CH3C(CH)CH adsorbed on Al/Ir-terminated IrAl(110) by r2SCAN+rVV10//rev-vdW-DF2 (remark: the same calculation in rev-vdW-DF2 missed its lab check) -> formation energy (against CH4(g) and H2(g)) 3.90 eV
one In atom on free-standing monolayer h-BN with a single B vacancy whose 3 rim atoms are replaced by O by r2SCAN+rVV10 (remark: not checked against measurements) -> barrier to pass through the sheet from where it lands 4.86 eV